Q: What does ωB97X-D3(BJ) give for the homogeneous gas-phase ligand metathesis ReF$_6$ + SiH$_3$N(CH$_3$)$_2$ → Re(N(CH$_3$)$_2$)F$_5$ + SiH$_3$F?
A: The interatomic distance R(Re-N) of the newly created bond in the first product is 1.89 angstrom, the MBO(Re–N) for the new bond in the first product is 1.39, the q_Re (Hirshfeld, product 1) is 0.80 e, the length of the new silicon–fluorine bond in the second reaction product is 1.61 angstrom, the MBO of the newly formed Si–F bond in product 2 is 1.06 and the Hirshfeld partial charge q(Si) in the second product is 0.43 e.